dehydrated a-SiO2 (strained, exposed Si sites, 1.4 free OH nm⁻²), surface Si atom (bonded to 5 O; 2.0 Å below the adsorbate-free surface's top heavy atom) beside intact adsorbed BF3, adsorbed at an areal density of 0.69/nm² | r2SCAN ΔSCF on r2SCAN+rVV10 geometries (remark: its lab check passed, but had no case like this; one small patch, and a learned potential made the glass; the surface is metastable, as it has a lower form; at best metastable, as a reacted form is lower) | silicon 2p3/2 ionisation energy referred to the adsorbate-free surface's vacuum level after calibration against a single measured line: 109.77 eV | silicon 2p3/2 core-electron binding energy shift (ΔCEBE) from the same level in the substrate: 0.96 eV | initial-state component of the Si 2p3/2 binding energy shift with respect to the substrate line: 1.17 eV | final-state (screening) contribution to the Si 2p3/2 binding energy shift from the substrate line: -0.21 eV
Si(110) slab with one H adsorbed on each Si atom of the top layer, reaction Si-H* + SiMe3(NMe2) → Si-SiMe3* + HNMe2 (SiMe3(NMe2) = (dimethylamino)trimethylsilane), A = 1.25 nm² per cell | r2SCAN+rVV10 (remark: not checked against measurements) | reaction energy before product desorption, relative to the separated reactants: 0.04 eV | reaction energy to the fully separated products, referenced to the separated reactants: 0.37 eV | desorption energy of the gaseous by-product: 0.33 eV
amorphous InGaZnO4 generated with a cooling rate of 270 K/ps, Ga atom (neighbours O at 1.86, 1.89, 1.89 and 1.92 Å; H at 1.80 Å; nearest metal Zn at 2.97 Å; 1.8 Å from the defect) at interstitial H (charge -1; as H on metal; nearest metals Ga at 1.8 Å, Zn at 1.8 Å, Zn at 2.0 Å, Ga at 2.7 Å and In at 3.5 Å) | HSE06 on r2SCAN geometries (remark: such values missed their lab check; a learned potential made the glass; usually not the lowest form at this charge) | ⁷¹Ga quadrupole coupling C_Q (eQV_zz/h): 8.0 MHz | asymmetry ηQ of the quadrupole coupling tensor: 0.46
monoclinic HfO2 in P21/c, C-for-O substitution, at the O site with 4 Hf neighbors (average distance 2.20 Å), spin moment 1 μB in the +1 charge state and 0 μB in the 0 charge state, with the +1 charge state in a metastable structure | r²SCAN (remark: one charge is never the lowest (negative U); the spin is unsure; the host also self-traps holes; such barriers missed their lab check, and real ones can be far lower) | classical hole capture barrier at charge 0 from the configuration coordinate diagram: 0.22 eV | Marcus barrier for valence-band hole capture by the 0 charge state: 0.20 eV
1,3-CHD/Ru(0001), chd: 1,3-cyclohexadiene | optB88-vdW//rev-vdW-DF2 (remark: the same calculation in rev-vdW-DF2 missed its lab check on binding energies) | adsorption Gibbs free energy ΔG_ads(T, p) at T = 200 °C and p = 10 Pa, harmonic approximation: -0.97 eV | adsorption Gibbs free energy ΔG_ads(T, p) at T = 300 °C and p = 10 Pa, harmonic approximation: -0.69 eV | adsorption Gibbs free energy ΔG_ads(T, p) at T = 400 °C and p = 10 Pa, harmonic approximation: -0.41 eV
β-Ga2O3 in C2/m, W on Ga's site, charge +2, spin 1/2, on the Ga site with 6 O at a mean 2.00 Å, about Cs symmetry, nucleus: Ga with 6 O at 1.90 to 2.12 Å, 3.14 Å from the atom with the most spin, mean of 2 alike | PBEsol on HSE06 geometries | ⁶⁹Ga nuclear quadrupole coupling eQV_zz/h: 13.1 MHz | net spin within the atom's Voronoi cell: 0.022 electrons
MoSi2(10-11) surface reaction SiIN(CH3)2* → SiN(CH3)2* + I* (hexagonal crystal structure, Si-terminated slab) | harmonic transition-state theory on rev-vdW-DF2 (remark: this method missed its lab check on barriers; the saddle has no imaginary mode on a rigid slab) | log10(k1/s⁻¹), forward step, T = 200 °C: 8.4 | log10(k1/s⁻¹), forward step, T = 300 °C: 9.2 | log10(k1/s⁻¹), forward step, T = 400 °C: 9.8
dangling bond of Ge3≡Ge• type near the Ge(001)/SiO2 interface, Ge side of interface 1, d = 0.7 Å | r²SCAN (remark: one site in one model; shallow levels aren't counted) | charge state stable for all Fermi levels in the Ge band gap: -1 e
additional vanadium atom in the amorphous Ta4N5 matrix, relaxed from the largest voids, site-averaged | PBEsol on r2SCAN geometries (remark: the same calculation in r2SCAN missed its lab check; a learned potential made the glass; the electronic state varies in some hops; the glass settled further at some sites; single hops understate the barrier to diffusion) | lowest single-hop migration barrier: 1.08 eV | saddle-point energy of the lowest-barrier hop relative to bulk V: 0.60 eV
gaseous MgH(NHMe)⁺, doublet, cation of: hydrido(methylamido)magnesium | ωB97X-D3(BJ) | distance from the magnesium centre to a ligand hydrogen atom: 1.657 Å | distance between Mg and N: 2.085 Å | θ_H-Mg-N: 177 degrees
non-crystalline Si3N4 with 4.3 surface NH2 and 4.3 surface NH per square nanometer, reaction N-H* + BuCHCH2 → N-(BuCHCH2·H)* (BuCHCH2 = 1-hexene), A = 1.16 nm² per cell | ωB97M-V//r2SCAN+rVV10 with a CCSD(T) cluster correction (remark: not checked against measurements; its edge-sharing tetrahedra may be unusually reactive; one patch of a glass that a learned potential made; the slab has a lower form) | reaction energy before product desorption, relative to the separated reactants: -1.08 eV
Re(0001) with 3.8 F/nm² on the terrace, etch step *ReF3 + *F → ReF4(g) (the Re is an adatom, and takes F from the terrace), surface area of 1.05 nm² per cell | rev-vdW-DF2//r2SCAN+rVV10 (remark: not checked against measurements; the path was followed in a higher electronic state) | reaction energy to the adsorbed products, before desorption: 0.32 eV